- m-HfO<sub>2</sub>, Si<sub>Hf</sub>-N<sub>O</sub> associate: DFT (r2SCAN) (remark: N_O–Si_Hf(+5) can rearrange into a lower defect) pair binding energy (positive means attraction) for N<sub>O</sub><sup>+4</sup> + Si<sub>Hf</sub><sup>+1</sup> ⇌ (N<sub>O</sub>–Si<sub>Hf</sub>)<sup>+5</sup> 2.22 eV
- monoclinic ZrO2 (space group P21/c), N on O's site next to Sc on Zr's site: PBE0 pair binding energy (positive means attraction) for N<sub>O</sub><sup>+2</sup> + Sc<sub>Zr</sub><sup>-1</sup> ⇌ (N<sub>O</sub>–Sc<sub>Zr</sub>)<sup>+1</sup> 0.70 eV, pair binding energy (positive means attraction) for N<sub>O</sub><sup>-1</sup> + Sc<sub>Zr</sub><sup>-1</sup> ⇌ (N<sub>O</sub>–Sc<sub>Zr</sub>)<sup>-2</sup> -0.31 eV
- monoclinic ordered Hf<sub>0.5</sub>Zr<sub>0.5</sub>O<sub>2</sub> (space group Pc), Va<sub>Zr</sub>-Si<sub>Hf</sub> associate, ordered alloy phase: hybrid DFT (HSE06) (remark: Si_Hf–v_Zr(-4) may not be converged; Si_Hf–v_Zr can rearrange into a lower defect; v_Zr can rearrange into a lower defect) pair binding energy (positive means attraction) for Si<sub>Hf</sub><sup>0</sup> + Va<sub>Zr</sub><sup>-4</sup> ⇌ (Si<sub>Hf</sub>–Va<sub>Zr</sub>)<sup>-4</sup> 1.77 eV
- β-Ga2O3 (space group C2/m), Ca on Ga's site next to Fe on Ga's site: PBE0 pair binding energy (positive means attraction) for Ca<sub>Ga</sub><sup>0</sup> + Fe<sub>Ga</sub><sup>+1</sup> ⇌ (Ca<sub>Ga</sub>–Fe<sub>Ga</sub>)<sup>+1</sup> 0.56 eV, pair binding energy (positive means attraction) for Ca<sub>Ga</sub><sup>0</sup> + Fe<sub>Ga</sub><sup>0</sup> ⇌ (Ca<sub>Ga</sub>–Fe<sub>Ga</sub>)<sup>0</sup> 0.58 eV, pair binding energy (positive means attraction) for Ca<sub>Ga</sub><sup>-1</sup> + Fe<sub>Ga</sub><sup>0</sup> ⇌ (Ca<sub>Ga</sub>–Fe<sub>Ga</sub>)<sup>-1</sup> 0.07 eV
- α-quartz SiO<sub>2</sub>, K<sub>i</sub>-S<sub>O</sub> associate: PBE0 (remark: S_O–K_i(+2) is lower with its parts further apart) pair binding energy (positive means attraction) for S<sub>O</sub><sup>+1</sup> + K<sub>i</sub><sup>+1</sup> ⇌ (S<sub>O</sub>–K<sub>i</sub>)<sup>+2</sup> -0.99 eV